We ran HSE06 on r²SCAN geometries on an In atom (bonded to 5 O; 3.47 Å from the defect) at an O vacancy (charge +2; the missing O was bonded to 1 In and 2 Ga; nearest metals Ga at 2.3 Å, Ga at 2.3 Å, Ga at 2.6 Å, Ga at 2.8 Å and In at 3.1 Å) in amorphous oxide of In and Ga in the atomic ratio 1:1 (remark: such values missed their lab check, which had only other elements; a learned potential made the glass) and found that its QCC C_Q for In-115 is 221 MHz.

We ran r2SCAN on O at an interstitial site of the Σ5 (310)[001] symmetrical tilt boundary in CsCl-structured RuAl (ground-state interstitial site, Γ = 1/0.84 atoms/nm²) (remark: not checked against measurements) and found that its interstitial segregation energy with respect to bulk RuAl (negative if segregation is exothermic) is -1.70 eV.

When the gas-phase reaction PI2 → PI + I is calculated with PBE0-D3(BJ), the bond dissociation enthalpy, ΔH_298 is 204.1 kJ mol⁻¹ and the ΔS of reaction at T = 298 K and p = 1 bar is 111 J/(mol K).

When the gas-phase reaction MoO2(acac)2 + NH3 → MoO2(NH2)(acac) + Hacac (acac: acetylacetonato) is calculated with transition-state theory on PBE0-D3(BJ)//ωB97M-V (remark: not checked against measurements; the saddle lies below the separated products; the barrier from the reactants' complex may be much higher), the log10 of the pseudo-first-order rate coefficient (s⁻¹) at 200 °C under 100 Pa of the co-reactant is -0.5, the log10 of the pseudo-first-order rate coefficient (s⁻¹) at 300 °C under 100 Pa of the co-reactant is -0.1 and the log10 of the pseudo-first-order rate coefficient (s⁻¹) at 400 °C under 100 Pa of the co-reactant is 0.2.

When the initial uptake of tricarbonyl(trimethylenemethane)ruthenium after the inhibitor pivalic acid (100 Pa; a layer with a one-molecule gap in each cell wherever it stays) on bare TiN(100) versus amorphous SiO2 with 4.1 OH per nm² (precursor at 10 Pa) is calculated with transition-state theory on rev-vdW-DF2//r²SCAN+rVV10 (no better than guessing on published processes) (remark: this method missed its lab check on sticking probabilities; first steps on ideal surfaces, not a film's selectivity; one patch of a glass that a learned potential made; the limits are for a further step that takes 1 s or no time; the reference surface relaxed to a lower form; the slab has a lower form; this approach missed its lab check on selectivity; uptake on SiO2 may be too high; uptake on TiN(100) is rough), the lower limit of log10 of the uptake rate on TiN(100) over that on SiO2 at 150 °C is -26.7 and the upper end of the estimated range of log10 of the TiN(100)-to-SiO2 uptake rate ratio at 150 °C is -17.8.

When the three-layer twin on (111) in zinc sulfide (F-43m) (both boundaries taken together) is calculated with HSE06 on r²SCAN geometries, the electron potential energy discontinuity at the fault, positive if higher on the cation-face side is 0.029 eV.

When an adlayer of EtCp on Ru(0001) (simulation cell of 1.59 nm² in the surface plane) is calculated with r²SCAN+rVV10//rev-vdW-DF2 (remark: not checked against measurements), the mean formation energy per adsorbate at 0.6 per nm², against CH4(g) and H2(g) is 5.06 eV, the mean formation energy per adsorbate at 1.3 per nm², against CH4(g) and H2(g) is 5.20 eV, the mean formation energy per adsorbate at 1.9 per nm², against CH4(g) and H2(g) is 5.29 eV, the mean formation energy per adsorbate at 2.5 per nm², against CH4(g) and H2(g) is 5.37 eV, the mean formation energy per adsorbate at 3.1 per nm², against CH4(g) and H2(g) is 5.96 eV and the mean formation energy per adsorbate at 4.4 per nm², against CH4(g) and H2(g) is 6.75 eV.

When tetragonal (P42/nmc) ZrO2 with N on 1.56% of the anion sites and F on 1.56% of the anion sites (σ = 0, Zr32O62NF supercell) is calculated with LDA (remark: not checked against measurements), the mean electronic dielectric constant is 5.62.

When the reaction MoCl5 → MoCl4* + Cl* at a full inhibitor layer of diethyl sulfide (bound by Et2S → C2H5S* + C2H5*; 2.6 per nm²), less one molecule per cell, on bare molybdenum(110) (1.54 nm² slab cell, gas phase at 10 Pa) is calculated with transition-state theory on rev-vdW-DF2//r²SCAN+rVV10 (remark: not checked against measurements; an unconfirmed saddle; the inhibitors move aside, over an unknown barrier; the reference layer relaxed to a lower form; with estimated vibrations), the Arrhenius activation energy for reaction from the adsorbed state (400 °C) is 0.31 eV, the log10 of the first-order rate constant for reaction of the adsorbed species, in s⁻¹, at 400 °C is 10.9 and the log10 of the gross forward rate per site in s⁻¹ at 400 °C, not corrected for the reverse reaction is 4.1.

When the reaction Rh(C2H4)2(Cp)* → Rh(C2H4)(Cp)* + C2H4* on Rh(111) precovered with 1.9 (Cp) per nm² (simulation cell of 1.57 nm² in the surface plane) is calculated with RPBE//rev-vdW-DF2 (remark: only an estimate, as no saddle converged; the reactant is unbound in this method, so this means little), the intrinsic activation energy of the surface step, from the adsorbed reactant is 0.93 eV.

We ran r²SCAN-D4/SMD//B3LYP-D4 on the breaking of the Si–O bond by an aqueous F⁻ ion in a Si(OSiH3)2(NH2)-OSiH3 cluster representing silicon oxynitride (explicit solvation by 3 further H2O, 1 mol dm⁻³ etchant, by an associative mechanism) (remark: this method missed its lab check) and found that its Gibbs free energy barrier at 25 °C (largest rise from the reactants or any preceding minimum) is 64.3 kJ mol⁻¹ and its log10 of the Eyring rate constant per bond (s⁻¹) at 25 °C and 1 M etchant is 1.5.

When the gas-phase reaction GaF(OH)2 → Ga(OH)2 + F is calculated with a collision-limit estimate on CCSD(T)//PBE0-D3(BJ) (remark: not checked against measurements), the maximum possible log10 k∞ at 200 °C, k∞ in s⁻¹ is -40.8, the maximum possible log10 k∞ at 300 °C, k∞ in s⁻¹ is -30.7 and the maximum possible log10 k∞ at 400 °C, k∞ in s⁻¹ is -23.6.